Crystal & Symmetry & System & Theory & Remark & Ballistic conductance relative to the clean film along the same crystal direction \\
\hline
Rh & Fm-3m & freestanding 0.76-nm-thick (100)-oriented thin film, 4 atomic layers, with 6.9 O atoms/nm² adsorbed in an ordered layer on the top face, 300 K, current along [011] & r2SCAN & not checked against measurements; for the clean film: magnetic here, unlike the bulk, perhaps spuriously; for the clean film: functionals differ widely on its moments & 0.754 \\
Ir & Fm-3m & freestanding 1.09-nm-thick (110)-oriented thin film, 8 atomic layers, with 9.5 H atoms/nm² adsorbed in an ordered layer on the top face, 300 K, current along [1-10] & r2SCAN & not checked against measurements; for the clean film: a lower magnetic state may have been missed; for the clean film: magnetic here, unlike the bulk, perhaps spuriously; for the clean film: functionals differ widely on its moments & 1.06 \\
Mo & Im-3m & freestanding 1.1-nm-thick (100)-oriented thin film, 7 atomic layers, with 10.1 N atoms/nm² adsorbed in an ordered layer on the top face, 300 K, current along [001] & PBEsol on rescaled r²SCAN geometries & not checked against measurements; for the clean film: functionals differ widely on its moments & 0.773 \\
MoP & P-6m2 & freestanding 0.8-nm-thick (0001)-oriented thin film, 5 atomic layers, both faces Mo-terminated, with 5.5 N atoms/nm² adsorbed in an ordered layer on the top face, 300 K, current along [11-20] & r2SCAN & not checked against measurements; for the clean film: magnetic here, unlike the bulk, perhaps spuriously; for the clean film: functionals differ widely on its moments & 0.498 \\